TiRhPtIn (I-4m2) was studied in DFT-r2SCAN, where its resistivity–mean free path product along the worst axis equals 62.4 ×10⁻¹⁶ Ω m². Ni₄Ge₃Te (Pmm2) was studied in DFT-r2SCAN, where its resistivity–mean free path product along the worst axis equals 12.6 ×10⁻¹⁶ Ω m². Within DFT-r2SCAN, LaAg₆Si₂ (P4/mmm) is found to have a resistivity–mean free path product along the worst axis of 17.1 ×10⁻¹⁶ Ω m². Sc₄InSnN (Cmcm) was studied in DFT-r2SCAN, where its resistivity–mean free path product along the worst axis equals 240 ×10⁻¹⁶ Ω m². La₂Pt₄Si₃Sb (P4̄m2) was studied in DFT-r2SCAN, where its resistivity–mean free path product along the worst axis equals 23.3 ×10⁻¹⁶ Ω m². Rh2SiSb (Pmn21) was studied in DFT-r2SCAN, where its resistivity–mean free path product along the worst axis equals 46.0 ×10⁻¹⁶ Ω m². NiRh₃Al₄ (P4/mmm) was studied in DFT-r2SCAN, where its resistivity–mean free path product along the worst axis equals 17.5 ×10⁻¹⁶ Ω m². Within DFT-r2SCAN, Sr₂PdSn₈ (P4/mmm) is found to have a resistivity–mean free path product along the worst axis of 23.7 ×10⁻¹⁶ Ω m².